Compound	Space group	System	Method	Lattice constant a [Å]	Lattice constant c [Å]	Density [g/cm³]	Mean distance to the nearest neighbour [Å]	Shortest distance from Lu to its first shell of neighbours [Å]	Longest distance from Lu to its first shell of neighbours [Å]
LuO3Y	P3m1	+1.5% biaxial strain in the (0001) plane	DFT-PBE	3.692	5.770	7.603	2.279	2.196	2.242